First-principles data

Calculations on potassium tribromide (KBr3) [R-3m, #166] with LAK (remark: doubtful: it includes the strain energy of another functional's geometry) yield a formation energy of -1.1 eV/atom.